Computed values

crystal & space group & method & calculated band gap [eV] \\
\hline
CaIrPdSi$_{2}$ & I$\bar{4}$m2 & DFT (r2SCAN) & 0.00 \\